First-principles data

Ge on Al's site next to Zn on Al's site in wurtzite AlN (P63mc) (charge -1, spin 1/2, about C1 symmetry, nucleus: Al with 4 N at 1.89 to 1.90 Å, 5.22 Å from the atom with the most spin) was studied in HSE (remark: this charge is never the stable one; the isotropic part lacks core polarization), where its smallest-magnitude principal component of A(²⁷Al) equals 13.2 MHz, its ²⁷Al principal hyperfine constant Aii (middle in magnitude) equals 13.3 MHz and its largest-magnitude principal value of the ²⁷Al hyperfine tensor equals 14.6 MHz.